Computed values

compound; space group; case; functional; remark; result
Mn5SiB2; I4/mcm, #140; (101) surface plane, top layer Mn, then Si and, on the other side, top layer B, then Mn; r2SCAN meta-GGA; -; "mean surface energy 2.44 J/m²; mean tensile surface stress averaged over directions 0.9 N/m"
ordered ZnSn0.5Si0.5P2; I-4, #82; Li_Zn defect, site 2c at 0 0.5 0.25; DD-RSH-CAM; -; "transition level above valence band (0/-1) 0.04 eV; transition level below conduction band (0/-1) 1.99 eV"
alpha-quartz-type gallium orthoarsenate; -; (01-12) surface plane, top layer O, then O; r2SCAN meta-GGA; -; outer atoms move out from slab middle (O) -0.90 Å
BaYCuSe3; Cmcm, #63; (010) surface plane, top layer a half-occupied layer of Ba, then a half-occupied layer of Ba and 2 Se, from the bulk band edges; HSE06 hybrid DFT; -; electron affinity 0.86 eV
Sc5Ge2.25Ga0.75; P63/mcm; random alloy; r2SCAN meta-GGA; -; "mixing energy -7.7 meV/atom; interaction parameter -0.110 eV per shared site; density 4.50 g/cm³; volume above Vegard's law 0.0 %"
TiSnO4; I41md; interstitial Ti; HSE06 hybrid DFT; -; "transition level above valence band (+4/+3) 2.85 eV; transition level below conduction band (+4/+3) 0.58 eV"
ScInO3; R-3, #148; V_In defect; r²SCAN with HSE06 band edges; further charges may be stable; "unpaired electrons (charge +2) 1; unpaired electrons (charge +1) 2; unpaired electrons (charge -2) 1; unpaired electrons (charge -3) 0.00"
Zn3TeSe2; Cc, #9; Li_Zn defect, site 4a at 0.02 0.24 0.5; r²SCAN+rVV10 with HSE06 band edges; -; "transition level above valence band (0/-1) 0.06 eV; transition level below conduction band (0/-1) 2.21 eV"